First-principles data

When SiIn in P63mc is calculated with r2SCAN, the density of states within about 0.2 eV of the Fermi energy is 0.488 states/eV per atom and the average Fermi velocity is 7.654 10⁵ m/s. We ran PBE on TiNiSi4 in Amm2 (at 8 GPa) and found that its density of states within about 0.2 eV of the Fermi energy is 0.557 states/eV per atom. We ran rigid-ion Morse (force field) on Mn3Co2O5 in R-3m and found that its bulk modulus is 139 GPa. When an isolated sheet of CdI2 is calculated with HSE06, the ionisation energy is 6.95 eV.